When TaNbCo3Cu (R3m) (+3% biaxial strain in the (0001) plane) is calculated with PET-OMat-S (machine-learned potential) (remark: without LO-TO splitting), the highest zone-center phonon frequency is 370 cm-1.
When Al7Sb (P-6m2) is calculated with DFT-PBEsol, the volume is 18 Å³/atom.
When SnPtS2Te2 (P2/m) is calculated with HSE06+D3(BJ) (remark: without LO-TO splitting), the highest zone-center phonon frequency is 327 cm-1.
We ran DFT-HSE06 on rhombohedral AlRhF6 (R-3, #148) and found that its elastic constant C13 is 39.19 GPa, its elastic constant C33 is 132.8 GPa, its elastic constant C44 is 76.96 GPa, its Poisson's ratio (Hill average) is 0.100, its longitudinal speed of sound in a polycrystal is 5.054 km/s and its transverse speed of sound in a polycrystal is 3.370 km/s.